Simulation summary

orthorhombic MgNb3Ir2NiIn2 in #38, using the MgZr3Ir2NiIn2 cell parameters / r2SCAN / mean distance to the nearest neighbour: 2.688 Å / mean distance from the Nb site to its 13 nearest neighbours: 3.058 Å
monoclinic diniobium pentoxide in #12, sheared by +2.25% between the [100] and [010] axes / HSE06 / mean distance to the nearest neighbour: 1.843 Å / shortest distance from Nb to its first shell of neighbours: 1.805 Å / longest distance from Nb to its first shell of neighbours: 2.121 Å